Calculated properties

Al1 Cu1 Se4 Zn2 (I-42m) | PET-OMat-S (machine-learned potential) | shear modulus (Hill average): 28.67 GPa | Young's modulus (Hill average): 74.16 GPa | elastic constant C11: 83.78 GPa | elastic constant C12: 47.33 GPa | elastic constant C13: 47.85 GPa | elastic constant C33: 83.84 GPa
C1 N2 Nb6 (P312) | GGA-PBEsol | lattice constant a: 5.300 Å | lattice constant c: 4.929 Å | density: 8.274 g/cm³ | mean distance to the nearest neighbour: 2.151 Å
O6 Sn1 Sr2 Ti1 (I4/m) | GGA-PBE | density: 5.601 g/cm³ | mean distance to the nearest neighbour: 2.117 Å | lattice constant a: 5.655 Å | lattice constant c: 8.117 Å | mean distance from the Sn site to its 6 nearest neighbours: 2.078 Å
β-quartz germanium oxide (P6_222) | PBE+D3(BJ) | formation energy: -1.51 eV/atom [observed: GeO2 (phase not stated): formation enthalpy -131.7 kcal/mol (298 K)]
Co12 Nb3 Ta1 (R-3m) | SevenNet-0 (machine-learned potential) | volume: 12.1 Å³/atom
germanium(II) telluride (GeTe), 2D sheet | GGA-PBEsol | lowest optical phonon at the zone centre (negative if imaginary): 23.15 cm⁻¹
H-phase Ti2AlC, under 3 GPa pressure | r²SCAN | volume: 13.6 Å³/atom
Nb1 W1 (I4_1/amd), biaxial ε_∥ = -3%, (110) plane | SevenNet-l3i5 (machine-learned potential) | energy relative to the unstrained cell: 28.33 meV/atom | mean in-plane stress, positive in tension: -9.537 GPa